First-principles data

formula & symmetry & system & theory & remark & result \\
\hline
Mo(110) slab with a p(2×1) array of O adatoms in threefold-coordinated hollows (½ monolayer) & - & F atom (bonded to C; one of 3 alike) of intact adsorbed hexafluorobutadiene, coverage = 0.89/nm2 & r2SCAN+rVV10 & a bond of the surface opens & interatomic distance between bonded F and C atoms 1.37 Å; height along the surface normal, measured from the adsorbate-free slab's topmost heavy atom 1.6 Å \\
bare NiSi(010), in the setting Pnma, whose b is the shortest axis & - & F atom (bonded to C) of intact adsorbed CF, coverage 0.89 per nm² & r2SCAN+rVV10 & the thin slab distorts; the surface is metastable, as it has a lower form; a bond of the surface opens & interatomic distance between bonded F and C atoms 1.37 Å; height along the surface normal, measured from the adsorbate-free slab's topmost heavy atom 2.3 Å \\
bare Si(100), with buckled dimers (p(2×2)) & - & F atom (bonded to C; one of 2 alike) of intact adsorbed CF2, coverage 0.85 per nm² & r2SCAN+rVV10 & - & interatomic distance between bonded F and C atoms 1.36 Å; height along the surface normal, measured from the adsorbate-free slab's topmost heavy atom 1.9 Å \\
adsorbate-free Rh(111) & - & F atom (bonded to C; one of 2 alike) of intact adsorbed CF2, coverage = 1.01/nm2 & r2SCAN+rVV10 & - & interatomic distance between bonded F and C atoms 1.36 Å; height along the surface normal, measured from the adsorbate-free slab's topmost heavy atom 2.5 Å \\
4H-SiC & P6_3mc & fluorine in an interstitial position adjacent to a vanadium atom occupying a silicon lattice site, 4H polytype, charge state +2, point group Cs & PBEsol at r2SCAN's lattice & - & fluorine–carbon bond distance in the defect center 1.453 Å \\